Calculated properties

Nb₃Cu₂ (space group I4/mmm)
functional: DFT-r2SCAN
phonon-limited in-plane resistivity ρ_ab at 300 K: 19.48 micro-ohm cm
phonon contribution to the c-axis resistivity at 300 K: 26.00 micro-ohm cm
electron-phonon interaction constant lambda: 0.510
mean free path l_e of conduction electrons at 300 K: 5.887 nm

BaPd2Al3 (space group P6/mmm), on the lattice of BaCu2Al3
functional: DFT-PBEsol
phonon-limited in-plane resistivity ρ_ab at 300 K: 48.93 micro-ohm cm
phonon contribution to the c-axis resistivity at 300 K: 21.85 micro-ohm cm
electron-phonon interaction constant lambda: 1.019
mean free path l_e of conduction electrons at 300 K: 3.624 nm